Formula & System & Method & Remark & ¹¹⁵In NQCC (C_Q) [MHz] & EFG asymmetry parameter η \\
\hline
amorphous InGaZnO$_4$ cooled from the melt at 270 K/ps & In atom (bonded to 5 O at 2.08 to 2.18 Å), melt-quench model no. 4, without defects & r2SCAN & such values missed their lab check, which had only other elements; a learned potential made the glass & 225 & 0.78 \\